## TaNi [Pnma]
PET-OMat-S (machine-learned potential) results
lowest zone-center optical phonon frequency (negative if imaginary): 67.95 1/cm

## KGaPbS4 [I-4, #82]
SevenNet-l3i5 (machine-learned potential) results
lowest zone-center optical phonon frequency (negative if imaginary): 66.16 1/cm

## HfIr6Sn [P4/mmm]
PET-OMat-S (machine-learned potential) results
lowest zone-center optical phonon frequency (negative if imaginary): 80.34 1/cm

## Y6Co4AgAu [I4/mmm]
GGA-PBEsol results
lowest zone-center optical phonon frequency (negative if imaginary): 54.31 1/cm

## CsRbSrH4 [Cmcm, #63]
PET-OMat-S (machine-learned potential) results
lowest zone-center optical phonon frequency (negative if imaginary): -93.32 1/cm

## Hf2V2C3 [C2/m, #12]
MACE-MPA-0 (machine-learned potential) results
lowest zone-center optical phonon frequency (negative if imaginary): 128.3 1/cm

## Sc3Pt [Cmcm, #63]
PET-OMat-S (machine-learned potential) results
lowest zone-center optical phonon frequency (negative if imaginary): 62.65 1/cm

## ScHfP2 [R-3m, #166]
N12 results
lowest zone-center optical phonon frequency (negative if imaginary): 172.2 1/cm